Computed values

Calculations on rhombohedral Ag3AuS2 in R32, No. 155 with SG4 yield a compression modulus of 53 GPa.
Calculations on In2Ga2PAs3 in Cmm2 with r2SCAN yield a cell volume per atom of 25 Å^3/atom.
With HSE06, we obtain for rhombohedral Pb2Zn5S5Se2 in R3m, No. 160 (lattice fixed to that of Cd2Zn5S5Se2) a calculated bandgap energy of 1.6 eV.
Calculations on rhombohedral ordered Ca2AsCl0.5I0.5 in R-3m, No. 166 with PET-OMat-S+D3(BJ) (machine-learned potential) yield a Hill shear modulus of 21.97 GPa, a Young's modulus (Voigt–Reuss–Hill average) of 54.64 GPa, a second-order elastic constant C11 of 71.28 GPa, a second-order elastic constant C12 of 23.05 GPa, a second-order elastic constant C13 of 20.77 GPa and a second-order elastic constant C33 of 51.83 GPa.
Calculations on a free-standing 2D crystal of MoSeTe with PBEsol (remark: doubtful) yield an ionisation energy of 4.8 eV.
Calculations on FeNi2Co2Pt4 in Cm with BEEF-vdW yield a net magnetic moment μ of 1.0 μB per atom.
With PBEsol, we obtain for Sr2CdAl7 in P-4m2 a ρ of 3.576 g/cm³, an average nearest-neighbour interatomic distance of 2.788 Å, an a of 4.413 Å, a length of lattice vector c of 11.36 Å and a mean Cd-site bond distance (CN = 4) of 2.707 Å.
Calculations on monoclinic Cr2TaMoC4 in Cm, No. 8 with TM (remark: doubtful: it includes the strain energy of another functional's geometry) yield an E_form of -0.1 eV per atom.
Calculations on In4PbGe3Te4 in Pm (+0.75% biaxial strain in the (001) plane) with r²SCAN+D3(BJ) yield a cell volume per atom of 33 Å^3/atom.
Calculations on orthorhombic Au6Pd2Sn3Sb in Pmm2, No. 25 (lattice fixed to that of Ni6Pd2Sn3Sb) with HSE06 yield a density of states within about 0.4 eV of the Fermi energy of 0.294 states/eV per atom.
Calculations on orthorhombic LaBiAl2O6 in Imm2, No. 44 with r2SCAN yield a hole effective mass (harmonic mean over directions) of 1.401 m0.
With SevenNet-l3i5+D3(BJ) (machine-learned potential), we obtain for rhombohedral Ge2S3H2 in R-3, No. 148 ((0001) biaxial strain, ε_∥ = +1.5%, ε_⊥ = 0) (remark: doubtful: it relaxed to a cell whose proportions differ from the given one's by over 8%) a strain energy E_s of 0.738 meV atom⁻¹ and a mean in-plane stress (negative in compression) of 0.362 GPa.
With r2SCAN, we obtain for trigonal AuNi2InSn4 in P-3m1, No. 164 a density of states within about 0.2 eV of the Fermi energy of 0.396 states/eV per atom.
With LDA, we obtain for trigonal MnBeSeTe in P3m1, No. 156 a calculated bandgap energy of 0.0 eV.
Calculations on Rb2TaBr6 in Fm-3m with PBEsol yield a compression modulus of 14 GPa.
With r2SCAN, we obtain for orthorhombic Zr2Ru3IrSi2Ge in Amm2, No. 38 a calculated bandgap energy of 0.0 eV.